Q: What does HSE give for Ag1 Co8 Cu1 Ru6 (P1, triclinic) (remark: doubtful: it includes the strain energy of another functional's geometry)?
A: The energy of mixing from Ru3Co4Ag and Ru3Co4Cu in the Cm structure is 0.456 meV/atom.